Simulation summary

Q: What does B3LYP-D4/C-PCM give for the second saddle point along the reaction path for In–As bond rupture by HBr in water-solvated InCl2(H2O)-AsH2 (cluster model for InAs) (3 further explicit waters, etchant at 1 mol/L, its parts already together, a path on which the metal first binds the new group; at this point: H transfer)?
A: The interatomic distance r(In-As) for the bond to the departing group is 2.595 Å and the magnitude of the imaginary vibrational frequency is 715 1/cm.

Task: estimate the ωB97M-V/SMD//B3LYP-D4 with 12 explicit outer waters plus a DLPNO-CCSD(T) correction found without them result for the aqueous half-reaction [SnCl3(OH)(H2O)2] + 2 e⁻ ⇌ [SnCl3(OH)]²⁻ + 2 H2O (remark: the method's mean absolute error on like measurements is 0.09 V; a species often fell apart among outer waters).
Answer: standard reduction potential on the SHE scale -0.16 V

Q: What does PBEsol + a wind-force scattering model give for the jump of one matrix silicon atom into an adjacent vacant silicon site in zirconium disilicide [Cmcm] (2.6 Å jump with fractional vector -0.5, 0, -0.5, from the 4c Si site whose nearest neighbor is Si at 2.60 Å to an equivalent one) (remark: the same calculation in r2SCAN missed its lab check; the scattering model may not suit this case; its sign is often wrong in transition metals)?
A: The wind effective valence times resistivity, K, with the current parallel to the atomic jump (negative sign for a wind force along the electron flow) is -198 μΩ-cm.

Q: What does BEEF-vdW + harmonic transition-state theory on rescaled rev-vdW-DF2 geometries and vibrations give for inward hopping of O at the Cu (111) facet (2.0 O atoms/nm², from its most stable site up to 2.15 Å deep to that 2.15 to 4.3 Å deep)?
A: The log10 of the rate coefficient in 1/s at 200 °C is 1.5, the log10 of the rate coefficient in 1/s at 300 °C is 3.4 and the log10 of the rate coefficient in 1/s at 400 °C is 4.8.